Calculated properties

- Ta-doped Σ5 (310)[001] symmetric tilt grain boundary in fcc Ir, substituted for Ir, areal solute concentration 4.28 atoms/nm²: r2SCAN + Landauer transport (remark: this method missed its lab check on pure metals' clean boundaries; may not be converged) solute-induced increase in specific grain boundary resistance 0.2 fΩ m², area-normalized resistance 0.989 fΩ m², average probability of electron reflection 66.9 %, area-normalized Landauer conductance 0.6763 ×10¹⁵ S/m²